r2SCAN shifted to the HSE06 gap run on F4FrZn in I4/mcm finished: long-wavelength refractive index = 2.12, ε∞ = 4.48, index of refraction at 589 nm = 3.66, optical birefringence (λ → ∞) = 0.021, birefringence Δn at 589 nm = 0.218, lowest photon energy with direct absorption coefficient α_dir ≥ 1 μm⁻¹ = 1.92 eV
r2SCAN+rVV10 shifted to the HSE06 gap run on RbScSnCl6 in P312 finished: long-wavelength refractive index = 1.81, ε∞ = 3.26, index of refraction at 589 nm = 1.86, optical birefringence (λ → ∞) = 0.083, birefringence Δn at 589 nm = 0.105, constringence = 19